Simulation summary

crystal, system, method, remark, result
low-cristobalite SiO2(101) with 4.9 single silanol groups per square nanometre, "reaction O-H* + AlCl3 → O-AlCl2* + HCl (first ligand exchange), 1.63 nm² surface cell", transition-state theory on r2SCAN+rVV10, this method missed its lab check on barriers; a lower path may exist, log10 of the rate constant in s⁻¹ from the adsorbed state at 100 °C 3.9; log10 of the rate constant in s⁻¹ from the adsorbed state at 200 °C 5.6; log10 of the rate constant in s⁻¹ from the adsorbed state at 300 °C 6.7; log10 of the rate constant in s⁻¹ from the adsorbed state at 400 °C 7.5
dimer-reconstructed Si(100)-(2×1) surface with each dimer atom capped by one Cl, "etch step (*Si)2SiCl2 → the surface without it + SiCl2(g) (SiCl2 leaving; once the site has reacted with 1 Cl2), 1.18 nm² surface cell", transition-state theory on RPBE//r2SCAN+rVV10, r2SCAN+rVV10 missed its lab check on barriers; includes the strain of a crowded layer; the products lie above the transition state, log10 of the rate constant for crossing the barrier (in s⁻¹) at 25 °C 5.6; log10 of the rate constant for crossing the barrier (in s⁻¹) at 250 °C 9.3; log10 of the rate constant for crossing the barrier (in s⁻¹) at 600 °C 11.3
(2×1) structure of the clean Si0.5Ge0.5(001) surface, "reaction Si2H6(g) → Si2H5* + H* (dissociative adsorption) at the two atoms of one dimer (bare Si and bare Si), 2.46 nm² surface cell", transition-state theory on HSE06-D3(BJ)//r2SCAN+rVV10, r2SCAN+rVV10 missed its lab check on barriers; one random arrangement of the alloy, log10 of the rate constant in s⁻¹ from the adsorbed state at 1000 °C 10.7